Computed values

low-cristobalite SiO2(101) (NH2 coverage: 4.9 nm⁻²), band of the Si-N stretch of NH bonded to Hf and Si (mixed with the motion of the slab's own bonds; bend of NH bonded to Hf and Si; one mode per cell) at the reacting site after the step N-H* + Hf(NEtMe)4 → N-Hf(NEtMe)3* + HNEtMe, 1.6 nm² cell; rev-vdW-DF2 (remark: not checked against measurements; one of several forms of this termination; the product may have lower forms); per-cell infrared absorption intensity for light polarized normal to the surface: 160 km/mol
a-InGaZnO4 (cooling rate 3 K/ps), O atom (bonded to 1 In and 3 Zn; 3.21 Å from the defect) at an O vacancy holding two H (charge +2; as one H on metal and a hydroxyl; the missing O was bonded to 3 In and 1 Zn; nearest metals In at 2.1 Å, In at 2.1 Å, In at 2.6 Å, Zn at 2.7 Å and Ga at 3.2 Å); HSE06 on r²SCAN geometries (remark: such values missed their lab check; a learned potential made the glass); C_Q(¹⁷O): -3.22 MHz